According to r²SCAN, Cm2H4Se [R-3m] has a theoretical band-gap energy (incl. SOC) of 1.35 eV.
According to r2SCAN+U, Ba3NiSb2O9 [P63/mmc] has a ΔE to next VB (same spin) of 0.00 eV.
At the r²SCAN level, YNbO2(TeO3)2 [Cmce] shows a density ρ of 5.60 g/cm3.
According to r²SCAN, the titanium zinc nitride Ti3ZnN [Cmcm] has a modulus of rigidity (G) of 106 GPa, an E of 260 GPa, a Poisson's ratio ν of 0.23, a density ρ of 5.48 g/cm3, a bulk modulus B of 159 GPa and a universal anisotropy index A^U of 0.11.